Calculations on Mn on Ga's site next to Sc on Ga's site in wurtzite GaN (P63mc) (charge +1, spin 3/2, about Cs symmetry, nucleus: N with 1 Mn at 1.96 Å and 3 Ga at 1.97 to 1.98 Å, 1.96 Å from the atom with the most spin) with PBEsol on HSE06 geometries yield an isotropic ¹⁴N hfcc of 6.65 MHz, a ¹⁴N dipolar HFCC A_dip (A∥ = A_iso + 2A_dip) of 1.53 MHz, a ¹⁴N quadrupole coupling constant e²qQ/h of -1.19 MHz and a N↑ − N↓ in the atom's Voronoi cell of 0.103 electrons. Calculations on Ta(Al) in AlN (charge 0, spin 1, about C3v symmetry, nucleus: N with 4 Al at 1.92 to 1.97 Å and 1 Ta at 2.65 Å, 2.65 Å from the atom with the most spin) with HSE06 hybrid DFT yield an isotropic ¹⁴N hfcc of -0.72 MHz, a ¹⁴N dipolar HFCC A_dip (A∥ = A_iso + 2A_dip) of -0.44 MHz, a ¹⁴N quadrupole coupling constant e²qQ/h of 1.00 MHz, a quadrupolar asymmetry parameter ηQ of 0.00, a N↑ − N↓ in the atom's Voronoi cell of 0.039 electrons and a Ns↑ − Ns↓ in the atom's PAW sphere of -0.001 electrons.